{"compound": "reaction 3 AlH3(N(CH3)3)(g) + 2 MoOF4(g) → Mo(s) + MoO2F2(g) + 3 AlHF2(g) + 3 N(CH3)3(g) + 3 H2(g)", "method": "optB88-vdW//rev-vdW-DF2", "remark": "this method missed its lab check, putting depositions too far uphill", "electronic reaction energy [eV]": -4.28, "reaction free energy with each gas at 1 bar (200 °C) [eV]": -7.92, "reaction free energy with each gas at 1 bar (300 °C) [eV]": -8.61, "reaction free energy with each gas at 1 bar (400 °C) [eV]": -9.31}
{"compound": "the reaction RhCl(CO)2(g) + 1/3 Al(CH3)3(g) → Rh(s) + 1/3 AlCl3(g) + 1/2 C2H6(g) + 2 CO(g)", "method": "optB88-vdW//rev-vdW-DF2", "remark": "this method missed its lab check, putting depositions too far uphill", "electronic reaction energy [eV]": -0.87, "reaction free energy with each gas at 1 bar (200 °C) [eV]": -1.67, "reaction free energy with each gas at 1 bar (300 °C) [eV]": -1.82, "reaction free energy with each gas at 1 bar (400 °C) [eV]": -1.98}
{"compound": "reaction RuCp2(g) + 20 N2O(g) → Ru(s) + 10 CO2(g) + 5 H2(g) + 20 N2(g)", "method": "rev-vdW-DF2", "remark": "this method missed its lab check, putting depositions too far uphill", "electronic reaction energy [eV]": -46.17, "reaction free energy with each gas at 1 bar (200 °C) [eV]": -57.38, "reaction free energy with each gas at 1 bar (300 °C) [eV]": -59.37, "reaction free energy with each gas at 1 bar (400 °C) [eV]": -61.40}
{"compound": "the reaction 7/6 Al(CH3)3(g) + TiI4(g) → TiAl(s) + 1/6 AlI3(g) + 7/2 CH3I(g)", "method": "r2SCAN+rVV10//rev-vdW-DF2", "remark": "this method missed its lab check, putting depositions too far uphill", "electronic reaction energy [eV]": 3.40, "reaction free energy with each gas at 1 bar (200 °C) [eV]": 2.80, "reaction free energy with each gas at 1 bar (300 °C) [eV]": 2.68, "reaction free energy with each gas at 1 bar (400 °C) [eV]": 2.55}
{"compound": "the reaction IrCp(CO)2(g) + 15/2 H2(g) → Ir(s) + 2 CO(g) + 5 CH4(g)", "method": "r2SCAN+rVV10//rev-vdW-DF2", "remark": "this method missed its lab check, putting depositions too far uphill", "electronic reaction energy [eV]": -5.48, "reaction free energy with each gas at 1 bar (200 °C) [eV]": -3.96, "reaction free energy with each gas at 1 bar (300 °C) [eV]": -3.86, "reaction free energy with each gas at 1 bar (400 °C) [eV]": -3.73}
{"compound": "overall reaction Ti(C₆H₆)₂(g) + 2 SiH₂I₂(g) = TiSi₂(s) + 2 C₆H₆(g) + 4 HI(g)", "method": "r2SCAN+rVV10//rev-vdW-DF2", "remark": "this method missed its lab check, putting depositions too far uphill", "electronic reaction energy [eV]": 1.00, "reaction free energy with each gas at 1 bar (200 °C) [eV]": -0.87, "reaction free energy with each gas at 1 bar (300 °C) [eV]": -1.23, "reaction free energy with each gas at 1 bar (400 °C) [eV]": -1.59}
{"compound": "the reaction WCl6(g) + 5 SiH4(g) → WSi2(s) + 3 SiCl2(g) + 10 H2(g)", "method": "RPBE//rev-vdW-DF2", "remark": "this method missed its lab check, putting depositions too far uphill", "electronic reaction energy [eV]": -0.42, "reaction free energy with each gas at 1 bar (200 °C) [eV]": -5.02, "reaction free energy with each gas at 1 bar (300 °C) [eV]": -5.89, "reaction free energy with each gas at 1 bar (400 °C) [eV]": -6.77}
{"compound": "the reaction Ti(N(CH3)2)3Cp(g) + 3 AlH3(N(CH3)3)(g) → Al3Ti(s) + 3 N(CH3)3(g) + 3 CH3NCH2(g) + 3/2 C2H4(g) + 3/2 H2(g) + 2 CH4(g)", "method": "RPBE//rev-vdW-DF2", "remark": "this method missed its lab check, putting depositions too far uphill", "electronic reaction energy [eV]": -0.41, "reaction free energy with each gas at 1 bar (200 °C) [eV]": -5.22, "reaction free energy with each gas at 1 bar (300 °C) [eV]": -6.21, "reaction free energy with each gas at 1 bar (400 °C) [eV]": -7.19}
{"compound": "the reaction Co(iPr-dad)2(g) + Si2Cl6(g) → CoSi(s) + 4 CH3CHCH2(g) + SiCl2(g) + 4 HCN(g) + 4 HCl(g)", "system": "iPr-dad: 1,4-diisopropyl-1,4-diazabutadiene", "method": "optB88-vdW//rev-vdW-DF2", "remark": "this method missed its lab check, putting depositions too far uphill", "electronic reaction energy [eV]": 11.47, "reaction free energy with each gas at 1 bar (200 °C) [eV]": 1.74, "reaction free energy with each gas at 1 bar (300 °C) [eV]": -0.05, "reaction free energy with each gas at 1 bar (400 °C) [eV]": -1.83}
{"compound": "reaction Ru(EtCp)2(g) + 3/2 SiH3Cl(g) → RuSi(s) + 2 cyclo[C(CHCH3)CHCHCHCH](g) + 1/2 SiHCl3(g) + 3 H2(g)", "method": "rev-vdW-DF2", "remark": "this method missed its lab check, putting depositions too far uphill", "electronic reaction energy [eV]": 0.97, "reaction free energy with each gas at 1 bar (200 °C) [eV]": -1.43, "reaction free energy with each gas at 1 bar (300 °C) [eV]": -1.86, "reaction free energy with each gas at 1 bar (400 °C) [eV]": -2.29}
{"compound": "reaction Co(CO)3(NO)(g) + Si2H6(g) → CoSi2(s) + 3 CO(g) + 1/2 H2(g) + NH3(g) + H2O(g)", "method": "r2SCAN+rVV10//rev-vdW-DF2", "remark": "this method missed its lab check, putting depositions too far uphill", "electronic reaction energy [eV]": -2.59, "reaction free energy with each gas at 1 bar (200 °C) [eV]": -4.44, "reaction free energy with each gas at 1 bar (300 °C) [eV]": -4.86, "reaction free energy with each gas at 1 bar (400 °C) [eV]": -5.27}
{"compound": "reaction Co(acac)3(g) + AlI3(g) + 15/2 H2(g) → CoAl(s) + 6 CO(g) + 3/2 I2(g) + 9 CH4(g)", "system": "acac: acetylacetonate", "method": "optB88-vdW//rev-vdW-DF2", "remark": "this method missed its lab check, putting depositions too far uphill", "electronic reaction energy [eV]": 2.14, "reaction free energy with each gas at 1 bar (200 °C) [eV]": -3.19, "reaction free energy with each gas at 1 bar (300 °C) [eV]": -4.36, "reaction free energy with each gas at 1 bar (400 °C) [eV]": -5.50}
{"compound": "the reaction Rh(CH2CHCH2)(CO)2(g) + Al(CH3)3(g) + 4/3 H2(g) → RhAl(s) + 11/9 CH3CHCH2(g) + 2 CO(g) + 7/3 CH4(g)", "method": "RPBE//rev-vdW-DF2", "remark": "this method missed its lab check, putting depositions too far uphill", "electronic reaction energy [eV]": -2.80, "reaction free energy with each gas at 1 bar (200 °C) [eV]": -3.82, "reaction free energy with each gas at 1 bar (300 °C) [eV]": -4.06, "reaction free energy with each gas at 1 bar (400 °C) [eV]": -4.28}
{"compound": "reaction Ni(PF3)4(g) + 2 Al(CH3)2Cl(g) + 3/2 H2(g) → NiAl(s) + Al(CH3)Cl2(g) + 4 PF3(g) + 3 CH4(g)", "method": "r2SCAN+rVV10//rev-vdW-DF2", "remark": "this method missed its lab check, putting depositions too far uphill", "electronic reaction energy [eV]": -0.69, "reaction free energy with each gas at 1 bar (200 °C) [eV]": -2.90, "reaction free energy with each gas at 1 bar (300 °C) [eV]": -3.36, "reaction free energy with each gas at 1 bar (400 °C) [eV]": -3.80}
{"compound": "reaction Mo((CH3)3CN)2(N(CH3)2)2(g) + Si2H6(g) → MoSi2(s) + (CH3)3CNH2(g) + CH3C(CH2)CH3(g) + 2 CH3NCH2(g) + 2 H2(g) + NH3(g)", "method": "RPBE//rev-vdW-DF2", "remark": "this method missed its lab check, putting depositions too far uphill", "electronic reaction energy [eV]": -0.86, "reaction free energy with each gas at 1 bar (200 °C) [eV]": -4.23, "reaction free energy with each gas at 1 bar (300 °C) [eV]": -4.90, "reaction free energy with each gas at 1 bar (400 °C) [eV]": -5.56}
{"compound": "reaction 2 Ni(dmap)2(g) + 2 SiHCl3(g) → Ni2Si(s) + 4 CH3N(CH3)CH2C(CH3)O(g) + SiCl4(g) + 2 H2(g) + 2 HCl(g)", "system": "dmap: 1-dimethylamino-2-propoxide", "method": "r2SCAN+rVV10//rev-vdW-DF2", "remark": "this method missed its lab check, putting depositions too far uphill", "electronic reaction energy [eV]": 2.75, "reaction free energy with each gas at 1 bar (200 °C) [eV]": -2.28, "reaction free energy with each gas at 1 bar (300 °C) [eV]": -3.19, "reaction free energy with each gas at 1 bar (400 °C) [eV]": -4.09}
{"compound": "the reaction Ni(CO)4(g) + 2 SiH2I2(g) → NiSi2(s) + 4 CO(g) + 2 H2(g) + 2 I2(g)", "method": "rev-vdW-DF2", "remark": "this method missed its lab check, putting depositions too far uphill", "electronic reaction energy [eV]": 4.12, "reaction free energy with each gas at 1 bar (200 °C) [eV]": 0.97, "reaction free energy with each gas at 1 bar (300 °C) [eV]": 0.38, "reaction free energy with each gas at 1 bar (400 °C) [eV]": -0.21}
{"compound": "reaction 4/9 RhAl(s) + AlH(CH3)2(g) → 2/9 Rh2Al5(s) + 1/12 Al4C3(s) + 7/4 CH4(g)", "method": "RPBE//rev-vdW-DF2", "remark": "this method missed its lab check, putting depositions too far uphill", "electronic reaction energy [eV]": -1.73, "reaction free energy with each gas at 1 bar (200 °C) [eV]": -1.73, "reaction free energy with each gas at 1 bar (300 °C) [eV]": -1.75, "reaction free energy with each gas at 1 bar (400 °C) [eV]": -1.77}
{"compound": "the reaction TaCl5(g) + 9/2 Si2H6(g) → TaSi2(s) + 5/2 SiCl2(g) + 9/2 H2(g) + 9/2 SiH4(g)", "method": "rev-vdW-DF2", "remark": "this method missed its lab check, putting depositions too far uphill", "electronic reaction energy [eV]": 1.18, "reaction free energy with each gas at 1 bar (200 °C) [eV]": -2.41, "reaction free energy with each gas at 1 bar (300 °C) [eV]": -3.08, "reaction free energy with each gas at 1 bar (400 °C) [eV]": -3.74}
{"compound": "reaction 5 CoSi(s) + Co(tmeda)Cl2(g) → 3 Co2Si(s) + 1/2 Si3N4(s) + 2 C(s) + 1/2 SiCl4(g) + 4 CH4(g)", "system": "tmeda: tetramethylethylenediamine", "method": "r2SCAN+rVV10//rev-vdW-DF2", "remark": "this method missed its lab check, putting depositions too far uphill", "electronic reaction energy [eV]": -5.00, "reaction free energy with each gas at 1 bar (200 °C) [eV]": -7.55, "reaction free energy with each gas at 1 bar (300 °C) [eV]": -7.98, "reaction free energy with each gas at 1 bar (400 °C) [eV]": -8.42}
{"compound": "reaction 3 Ir(C2H4)2Cp(g) + 5 SiH3N(CH3)2(g) → Ir3Si5(s) + 3 CpH(g) + 17/2 C2H4(g) + 5 HCN(g) + 27/2 H2(g)", "method": "optB88-vdW//rev-vdW-DF2", "remark": "this method missed its lab check, putting depositions too far uphill", "electronic reaction energy [eV]": 7.78, "reaction free energy with each gas at 1 bar (200 °C) [eV]": -8.80, "reaction free energy with each gas at 1 bar (300 °C) [eV]": -11.72, "reaction free energy with each gas at 1 bar (400 °C) [eV]": -14.65}
{"compound": "reaction 1/2 [Cu(Me-amd)]2(g) + 3 Al(CH3)3(g) → CuAl2(s) + Al(Me-amd)(CH3)2(g) + 7 CH3(g)", "system": "Me-amd: N,N'-dimethylacetamidinate", "method": "optB88-vdW//rev-vdW-DF2", "remark": "this method missed its lab check, putting depositions too far uphill", "electronic reaction energy [eV]": 10.09, "reaction free energy with each gas at 1 bar (200 °C) [eV]": 6.64, "reaction free energy with each gas at 1 bar (300 °C) [eV]": 6.04, "reaction free energy with each gas at 1 bar (400 °C) [eV]": 5.45}
{"compound": "the reaction TaF5(g) + 5 AlCl3(g) + 5/2 H2(g) → Ta(s) + 5 AlCl2F(g) + 5 HCl(g)", "method": "rev-vdW-DF2", "remark": "this method missed its lab check, putting depositions too far uphill", "electronic reaction energy [eV]": 4.10, "reaction free energy with each gas at 1 bar (200 °C) [eV]": 2.82, "reaction free energy with each gas at 1 bar (300 °C) [eV]": 2.55, "reaction free energy with each gas at 1 bar (400 °C) [eV]": 2.28}